{"compound": "ScHCl", "space_group": "R3̄m", "system": "DFT-r2SCAN optimised crystal structure", "method": "LAK + Boltzmann transport with a constant mean free path", "remark": "the same calculation in r2SCAN missed its lab check; without dispersion, so weakly bound layers or chains may lie too far apart; so anisotropic that a polycrystal's value can lie far from the mean; numerically unsure, as it hardly conducts in one direction", "Hall carrier concentration n_H at 295 K (from the magnitude of the mean R_H) [×10²² cm⁻³]": 0.0770}
{"compound": "NaPt₃O₄", "space_group": "Pm3̄n", "system": "DFT-r2SCAN optimised crystal structure", "method": "HSE06 + Boltzmann transport with a constant mean free path", "remark": "the same calculation in r2SCAN missed its lab check", "Hall carrier concentration n_H at 295 K (from the magnitude of the mean R_H) [×10²² cm⁻³]": 36.2, "carrier Hall mobility normalised to a mean free path of 1 nm at 295 K [cm² V⁻¹ s⁻¹]": 0.0749}
{"compound": "klockmannite CuSe", "space_group": "P63/mmc", "system": "r2SCAN structure", "method": "PBEsol + Boltzmann transport with a constant mean free path", "remark": "the same calculation in r2SCAN missed its lab check; so anisotropic that a polycrystal's value can lie far from the mean", "Hall carrier concentration n_H at 295 K (from the magnitude of the mean R_H) [×10²² cm⁻³]": 1.06, "carrier Hall mobility normalised to a mean free path of 1 nm at 295 K [cm² V⁻¹ s⁻¹]": 2.39}
{"compound": "Lu₅Si₃", "space_group": "P6₃/mcm", "system": "DFT-r2SCAN optimised crystal structure", "method": "HSE06 + Boltzmann transport with a constant mean free path", "remark": "the same calculation in r2SCAN missed its lab check", "Hall carrier concentration n_H at 295 K (from the magnitude of the mean R_H) [×10²² cm⁻³]": 0.498, "carrier Hall mobility normalised to a mean free path of 1 nm at 295 K [cm² V⁻¹ s⁻¹]": 3.46}
{"compound": "YRh2Si2", "space_group": "I4/mmm", "system": "r2SCAN structure", "method": "r²SCAN + Boltzmann transport with a constant mean free path", "remark": "this method missed its lab check", "Hall carrier concentration n_H at 295 K (from the magnitude of the mean R_H) [×10²² cm⁻³]": 1.64, "carrier Hall mobility normalised to a mean free path of 1 nm at 295 K [cm² V⁻¹ s⁻¹]": 2.44}
{"compound": "Ta₄AlC₃ MAX phase", "system": "DFT-r2SCAN optimised crystal structure", "method": "LAK + Boltzmann transport with a constant mean free path", "remark": "the same calculation in r2SCAN missed its lab check", "Hall carrier concentration n_H at 295 K (from the magnitude of the mean R_H) [×10²² cm⁻³]": 1.18, "carrier Hall mobility normalised to a mean free path of 1 nm at 295 K [cm² V⁻¹ s⁻¹]": 3.25}
{"compound": "LiIrGa₂", "space_group": "Fm3̄m", "system": "DFT-r2SCAN optimised crystal structure", "method": "r²SCAN + SOC + Boltzmann transport with a constant mean free path", "remark": "the same calculation in r2SCAN missed its lab check", "Hall carrier concentration n_H at 295 K (from the magnitude of the mean R_H) [×10²² cm⁻³]": 14.3, "carrier Hall mobility normalised to a mean free path of 1 nm at 295 K [cm² V⁻¹ s⁻¹]": 0.502}
{"compound": "Pd5TlAs", "space_group": "P4/mmm", "system": "r2SCAN structure", "method": "r²SCAN + Boltzmann transport with a constant mean free path", "remark": "this method missed its lab check; the bands' parts of the mean Hall coefficient nearly cancel, so unequal scattering could change even its sign", "Hall carrier concentration n_H at 295 K (from the magnitude of the mean R_H) [×10²² cm⁻³]": 4.19, "carrier Hall mobility normalised to a mean free path of 1 nm at 295 K [cm² V⁻¹ s⁻¹]": 0.440}
{"compound": "Pd5HgSe", "space_group": "P4/mmm", "system": "r2SCAN structure", "method": "HSE06 + Boltzmann transport with a constant mean free path", "remark": "the same calculation in r2SCAN missed its lab check", "Hall carrier concentration n_H at 295 K (from the magnitude of the mean R_H) [×10²² cm⁻³]": 0.929, "carrier Hall mobility normalised to a mean free path of 1 nm at 295 K [cm² V⁻¹ s⁻¹]": 2.30}
{"compound": "perovskite-type ScRh₃B", "system": "DFT-r2SCAN optimised crystal structure", "method": "r²SCAN + Boltzmann transport with a constant mean free path", "remark": "this method missed its lab check", "Hall carrier concentration n_H at 295 K (from the magnitude of the mean R_H) [×10²² cm⁻³]": 5.12, "carrier Hall mobility normalised to a mean free path of 1 nm at 295 K [cm² V⁻¹ s⁻¹]": 0.987}
{"compound": "ZrAu₄", "space_group": "Pnma", "system": "r2SCAN cell and atomic positions, with c > a > b", "method": "PBEsol + Boltzmann transport with a constant mean free path", "remark": "the same calculation in r2SCAN missed its lab check", "Hall carrier concentration n_H at 295 K (from the magnitude of the mean R_H) [×10²² cm⁻³]": 3.19, "carrier Hall mobility normalised to a mean free path of 1 nm at 295 K [cm² V⁻¹ s⁻¹]": 0.928}
{"compound": "LiTl", "space_group": "Pm3̄m", "system": "DFT-r2SCAN optimised crystal structure", "method": "r²SCAN + SOC + Boltzmann transport with a constant mean free path", "remark": "the same calculation in r2SCAN missed its lab check", "Hall carrier concentration n_H at 295 K (from the magnitude of the mean R_H) [×10²² cm⁻³]": 19.3, "carrier Hall mobility normalised to a mean free path of 1 nm at 295 K [cm² V⁻¹ s⁻¹]": 0.298}
{"compound": "Ca5Pt3", "space_group": "I4/mcm", "system": "r2SCAN structure", "method": "r²SCAN + Boltzmann transport with a constant mean free path", "remark": "this method missed its lab check; the bands' parts of the mean Hall coefficient nearly cancel, so unequal scattering could change even its sign", "Hall carrier concentration n_H at 295 K (from the magnitude of the mean R_H) [×10²² cm⁻³]": 10.5, "carrier Hall mobility normalised to a mean free path of 1 nm at 295 K [cm² V⁻¹ s⁻¹]": 0.174}
{"compound": "CaCu₄P₂", "space_group": "P4₂/mnm", "system": "DFT-r2SCAN optimised crystal structure", "method": "LAK + Boltzmann transport with a constant mean free path", "remark": "the same calculation in r2SCAN missed its lab check; so anisotropic that a polycrystal's value can lie far from the mean", "Hall carrier concentration n_H at 295 K (from the magnitude of the mean R_H) [×10²² cm⁻³]": 1.09, "carrier Hall mobility normalised to a mean free path of 1 nm at 295 K [cm² V⁻¹ s⁻¹]": 1.76}
{"compound": "Heusler Ni₂NbSn", "system": "DFT-r2SCAN optimised crystal structure", "method": "r²SCAN + SOC + Boltzmann transport with a constant mean free path", "remark": "the same calculation in r2SCAN missed its lab check; the lattice has imaginary phonons at 295 K in one or more functionals", "Hall carrier concentration n_H at 295 K (from the magnitude of the mean R_H) [×10²² cm⁻³]": 1.96, "carrier Hall mobility normalised to a mean free path of 1 nm at 295 K [cm² V⁻¹ s⁻¹]": 2.68}
{"compound": "Mg₅Ga₂ (pentamagnesium digallide)", "space_group": "Ibam", "system": "at the r2SCAN equilibrium geometry, lattice constants ordered c < a < b", "method": "HSE06 + Boltzmann transport with a constant mean free path", "remark": "the same calculation in r2SCAN missed its lab check; the mean Hall coefficient's sign depends on the scattering that is assumed", "Hall carrier concentration n_H at 295 K (from the magnitude of the mean R_H) [×10²² cm⁻³]": 109, "carrier Hall mobility normalised to a mean free path of 1 nm at 295 K [cm² V⁻¹ s⁻¹]": 0.0360}
{"compound": "La3Cu4P4O2", "space_group": "I4/mmm", "system": "r2SCAN structure", "method": "HSE06 + Boltzmann transport with a constant mean free path", "remark": "the same calculation in r2SCAN missed its lab check; may not be converged; so anisotropic that a polycrystal's value can lie far from the mean", "Hall carrier concentration n_H at 295 K (from the magnitude of the mean R_H) [×10²² cm⁻³]": 0.549, "carrier Hall mobility normalised to a mean free path of 1 nm at 295 K [cm² V⁻¹ s⁻¹]": 3.16}
{"compound": "RbGa₇", "space_group": "R3̄m", "system": "DFT-r2SCAN optimised crystal structure", "method": "r²SCAN + SOC + Boltzmann transport with a constant mean free path", "remark": "the same calculation in r2SCAN missed its lab check; so anisotropic that a polycrystal's value can lie far from the mean", "Hall carrier concentration n_H at 295 K (from the magnitude of the mean R_H) [×10²² cm⁻³]": 0.113, "carrier Hall mobility normalised to a mean free path of 1 nm at 295 K [cm² V⁻¹ s⁻¹]": 11.1}
{"compound": "LaIrP", "space_group": "I41md", "system": "r2SCAN structure", "method": "r²SCAN + Boltzmann transport with a constant mean free path", "remark": "this method missed its lab check", "Hall carrier concentration n_H at 295 K (from the magnitude of the mean R_H) [×10²² cm⁻³]": 2.97, "carrier Hall mobility normalised to a mean free path of 1 nm at 295 K [cm² V⁻¹ s⁻¹]": 1.08}
{"compound": "LaPt", "space_group": "Cmcm", "system": "relaxed using the r2SCAN functional, a the shortest axis and b the longest", "method": "r²SCAN + SOC + Boltzmann transport with a constant mean free path", "remark": "the same calculation in r2SCAN missed its lab check", "Hall carrier concentration n_H at 295 K (from the magnitude of the mean R_H) [×10²² cm⁻³]": 6.85, "carrier Hall mobility normalised to a mean free path of 1 nm at 295 K [cm² V⁻¹ s⁻¹]": 0.736}
{"compound": "Heusler Ni₂ZnGe", "system": "DFT-r2SCAN optimised crystal structure", "method": "LAK + Boltzmann transport with a constant mean free path", "remark": "the same calculation in r2SCAN missed its lab check", "Hall carrier concentration n_H at 295 K (from the magnitude of the mean R_H) [×10²² cm⁻³]": 11.9, "carrier Hall mobility normalised to a mean free path of 1 nm at 295 K [cm² V⁻¹ s⁻¹]": 0.728}
{"compound": "CaNiN", "space_group": "P42/mmc", "system": "r2SCAN structure", "method": "HSE06 + Boltzmann transport with a constant mean free path", "remark": "the same calculation in r2SCAN missed its lab check; so anisotropic that a polycrystal's value can lie far from the mean; numerically unsure, as it hardly conducts in one direction", "Hall carrier concentration n_H at 295 K (from the magnitude of the mean R_H) [×10²² cm⁻³]": 5.00}
{"compound": "Heusler ScPt₂In", "system": "DFT-r2SCAN optimised crystal structure", "method": "LAK + Boltzmann transport with a constant mean free path", "remark": "the same calculation in r2SCAN missed its lab check; the lattice has imaginary phonons at 295 K in one or more functionals", "Hall carrier concentration n_H at 295 K (from the magnitude of the mean R_H) [×10²² cm⁻³]": 20.5, "carrier Hall mobility normalised to a mean free path of 1 nm at 295 K [cm² V⁻¹ s⁻¹]": 0.319}
{"compound": "LiPd", "space_group": "P6̄m2", "system": "DFT-r2SCAN optimised crystal structure", "method": "HSE06 + Boltzmann transport with a constant mean free path", "remark": "the same calculation in r2SCAN missed its lab check; so anisotropic that a polycrystal's value can lie far from the mean", "Hall carrier concentration n_H at 295 K (from the magnitude of the mean R_H) [×10²² cm⁻³]": 2.98, "carrier Hall mobility normalised to a mean free path of 1 nm at 295 K [cm² V⁻¹ s⁻¹]": 1.69}
{"compound": "HfCoP", "space_group": "Pnma", "system": "r2SCAN structure, axes b < a < c", "method": "HSE06 + Boltzmann transport with a constant mean free path", "remark": "the same calculation in r2SCAN missed its lab check; its Fermi surface is small, so slight doping could change this greatly", "Hall carrier concentration n_H at 295 K (from the magnitude of the mean R_H) [×10²² cm⁻³]": 0.166, "carrier Hall mobility normalised to a mean free path of 1 nm at 295 K [cm² V⁻¹ s⁻¹]": 1.96}
{"compound": "Ba₂Nb₅O₉", "space_group": "P4/mmm", "system": "DFT-r2SCAN optimised crystal structure", "method": "r²SCAN + Boltzmann transport with a constant mean free path", "remark": "this method missed its lab check; so anisotropic that a polycrystal's value can lie far from the mean", "Hall carrier concentration n_H at 295 K (from the magnitude of the mean R_H) [×10²² cm⁻³]": 1.86, "carrier Hall mobility normalised to a mean free path of 1 nm at 295 K [cm² V⁻¹ s⁻¹]": 1.11}
{"compound": "Ba₃Pt₄Al₄", "space_group": "Cmcm", "system": "r2SCAN cell and atomic positions, with c > a > b", "method": "PBEsol + Boltzmann transport with a constant mean free path", "remark": "the same calculation in r2SCAN missed its lab check", "Hall carrier concentration n_H at 295 K (from the magnitude of the mean R_H) [×10²² cm⁻³]": 1.85, "carrier Hall mobility normalised to a mean free path of 1 nm at 295 K [cm² V⁻¹ s⁻¹]": 1.22}
{"compound": "HfCuSi", "space_group": "Pnma", "system": "r2SCAN cell and atomic positions, with c > a > b", "method": "PBEsol + Boltzmann transport with a constant mean free path", "remark": "the same calculation in r2SCAN missed its lab check", "Hall carrier concentration n_H at 295 K (from the magnitude of the mean R_H) [×10²² cm⁻³]": 2.34, "carrier Hall mobility normalised to a mean free path of 1 nm at 295 K [cm² V⁻¹ s⁻¹]": 1.45}
{"compound": "orthorhombic CuS", "space_group": "Cmcm", "system": "r2SCAN structure, axes a < b < c", "method": "HSE06 + Boltzmann transport with a constant mean free path", "remark": "the same calculation in r2SCAN missed its lab check; so anisotropic that a polycrystal's value can lie far from the mean", "Hall carrier concentration n_H at 295 K (from the magnitude of the mean R_H) [×10²² cm⁻³]": 1.31, "carrier Hall mobility normalised to a mean free path of 1 nm at 295 K [cm² V⁻¹ s⁻¹]": 2.17}
{"compound": "CrB₄ (chromium tetraboride)", "space_group": "Immm", "system": "r2SCAN-relaxed structure, a < b < c", "method": "LAK + Boltzmann transport with a constant mean free path", "remark": "the same calculation in r2SCAN missed its lab check; the lattice has imaginary phonons at 295 K in one or more functionals; so anisotropic that a polycrystal's value can lie far from the mean", "Hall carrier concentration n_H at 295 K (from the magnitude of the mean R_H) [×10²² cm⁻³]": 0.754, "carrier Hall mobility normalised to a mean free path of 1 nm at 295 K [cm² V⁻¹ s⁻¹]": 2.39}
{"compound": "Heusler MgNi₂Sn", "system": "DFT-r2SCAN optimised crystal structure", "method": "PBEsol + Boltzmann transport with a constant mean free path", "remark": "the same calculation in r2SCAN missed its lab check", "Hall carrier concentration n_H at 295 K (from the magnitude of the mean R_H) [×10²² cm⁻³]": 10.3, "carrier Hall mobility normalised to a mean free path of 1 nm at 295 K [cm² V⁻¹ s⁻¹]": 0.743}
{"compound": "cubic Laves phase LaNi₂", "system": "DFT-r2SCAN optimised crystal structure", "method": "LAK + Boltzmann transport with a constant mean free path", "remark": "the same calculation in r2SCAN missed its lab check", "Hall carrier concentration n_H at 295 K (from the magnitude of the mean R_H) [×10²² cm⁻³]": 2.38, "carrier Hall mobility normalised to a mean free path of 1 nm at 295 K [cm² V⁻¹ s⁻¹]": 1.60}